First-principles data

At the PBE level, InLiO (P4222) (at 6 GPa) shows a relative volume change of -9.802 %. According to MACE-MPA-0 (machine-learned potential), RuAg (P6̄m2, #187) has a mean atomic volume of 16 Å³/atom. According to optB88-vdW, AgLi₅O₂S (P4/mmm, #123) (ε_[100] = -1.5%, uniaxial) has a m_e* of 0.96 m0. According to PBEsol, Sn₂SrCaO₆ (P4/mmm, #123) (P = 8 GPa) has a cell length a of 5.634 Å, a unit-cell parameter c of 3.982 Å, a ρ of 6.059 g/cm³, an average nearest-neighbour interatomic distance of 2.155 Å, a shortest Sn nearest-neighbour distance of 1.991 Å and a first-shell Sn bond distance (max.) of 1.992 Å. According to r²SCAN, SiMo₄Ge₇ (Pm, #6) (+4.5% (001) biaxial strain) has a N(E) within ~0.4 eV of E_F of 0.156 states/eV per atom, a strain-induced change in total energy of 61.92 meV/atom and a mean in-plane stress (negative in compression) of 13.21 GPa. According to PBE+D3(BJ), SnPI (P3m1) has a N(E) within ~0.2 eV of E_F of 0.200 states/eV per atom and a mean Fermi velocity ⟨v_F⟩ of 4.172 10⁵ m/s. According to PBEsol, PdPtSe₂S₂ (P2₁/c, #14) (-0.8% (001) biaxial strain) has a calculated bandgap of 0.3 eV. At the r²SCAN level, Ge6Sn2Se7Te (Pm) (-1.5% biaxial strain in the (001) plane) shows a cell length a of 9.808 Å, a b-axis lattice constant of 3.968 Å, a unit-cell parameter c of 11.18 Å, a ρ of 5.545 g/cm³, an average nearest-neighbour interatomic distance of 2.634 Å and a shortest Se nearest-neighbour distance of 2.544 Å.